Simulation summary

compound & symmetry & system & functional & remark & top optical phonon [cm⁻¹] \\
\hline
NiAs-type NiBi & P63/mmc & - & r²SCAN & without LO-TO splitting & 209 \\
Al6 Ta1 Ti1 & Cmmm, No. 65 & - & EAM (force field) & without LO-TO splitting & 303 \\
Cd5 S3 Se2 & R3m, No. 160 & under biaxial strain of +2% in the (0001) plane & PET-OMAD-S+D3(BJ) (machine-learned potential) & without LO-TO splitting & 293 \\
As1 Br1 Mo1 & R3m, No. 160 & - & PBE+D3(BJ) & without LO-TO splitting & 308 \\
CaSnO2 & P4mm & - & PBE+D3(BJ) & without LO-TO splitting & 451 \\
Co1 Ni1 Si2 Zr1 & I$\bar{4}$m2, No. 119 & - & PET-OMat-S (machine-learned potential) & without LO-TO splitting & 483 \\
Cd2InGaO5 & P63/mmc & - & SevenNet-l3i5 (machine-learned potential) & without LO-TO splitting & 545 \\
Al2 As1 Sb1 & P4/mmm, No. 123 & - & PET-MAD-S 1.6 (machine-learned potential) & without LO-TO splitting & 270 \\
Cd1 Mn5 S6 & C2/m, No. 12 & - & MACE-MPA-0 (machine-learned potential) & not the ground state; without LO-TO splitting & 265 \\
Br1 Ni2 P1 & P$\bar{6}$m2, No. 187 & - & SevenNet-0 (machine-learned potential) & without LO-TO splitting & 333 \\
As1 Ga2 P1 & P3m1, No. 156 & under biaxial strain of -3% in the (10$\bar{1}$0) plane & PBEsol & without LO-TO splitting & 374 \\
C1 N1 Ti2 & P4/mmm, No. 123 & - & PBE & without LO-TO splitting & 594 \\